Crystal; Symmetry; System; Theory; Remark; Result
BaMgAgGa2; F222; -; r2SCAN; -; average volume per atom 24.3 Å3/atom
BaYCo2O5; P4/mmm; spin-restricted; PBEsol+SOC; doubtful: it includes the strain energy of another functional's geometry; ΔE vs. the FM-initialized calculation -60.48 meV per Co atom
Zr4GeC2Se; P-6m2; -; r2SCAN; -; "C33 292.1 GPa; C44 117.3 GPa; ν_VRH 0.226; longitudinal acoustic velocity (polycrystalline average) 6.556 km s⁻¹; polycrystalline transverse sound velocity 3.901 km s⁻¹; ΘD (elastic) 504.5 K"
Fe2NiZnC; P4/mmm; constrained to the Fe2NiZnN lattice; PET-OMat-S (machine-learned potential); -; "C44 57.81 GPa; ν_VRH 0.295; longitudinal acoustic velocity (polycrystalline average) 5.953 km s⁻¹; polycrystalline transverse sound velocity 3.208 km s⁻¹; ΘD (elastic) 481.0 K"